First-principles data

When SrBeAsH (P3m1) is calculated with DFT-r2SCAN, the in-plane (ab) hole effective mass is 0.76 m_0 and the effective hole mass along the crystallographic c axis is 0.96 m_0. When NaLi3ZnTeO6 (C2) is calculated with DFT-r2SCAN, the effective hole mass m_h parallel to [10−1] is 5.1 m_0, the b-axis hole effective mass is 6.6 m_0 and the effective hole mass m_h parallel to [101] is 6.7 m_0. We ran DFT-r2SCAN on Cs3KOs2O8 (P-3m1) and found that its in-plane (ab) hole effective mass is 18 m_0 and its effective hole mass along the crystallographic c axis is 32 m_0. When S2Cl2 (Fdd2) is calculated with r²SCAN+rVV10, the b-axis hole effective mass is 4.8 m_0, the effective hole mass along the crystallographic c axis is 6.4 m_0 and the effective hole mass parallel to a is 12 m_0. When SrHfTeO6 (P-31c) is calculated with DFT-r2SCAN, the in-plane (ab) hole effective mass is 3.9 m_0 and the effective hole mass along the crystallographic c axis is 6.6 m_0. When Cr2TiO5 (Cmcm) is calculated with r²SCAN+U, the effective hole mass parallel to a is 0.52 m_0, the b-axis hole effective mass is 2.8 m_0 and the effective hole mass along the crystallographic c axis is 4.1 m_0. When Cs2LiAu3F12 (R-3) is calculated with DFT-r2SCAN, the in-plane (ab) hole effective mass is 3.6 m_0 and the effective hole mass along the crystallographic c axis is 10 m_0. When NaCa2RhO4 (Cmmm) is calculated with DFT-r2SCAN, the b-axis hole effective mass is 1.7 m_0, the effective hole mass along the crystallographic c axis is 1.8 m_0 and the effective hole mass parallel to a is 3.5 m_0.